First-principles data

At the GGA-PBEsol level, SrMnIrP$_2$ (strontium manganese iridium phosphide) [No. 119] shows a formation energy from the elements of -0.87 eV/atom.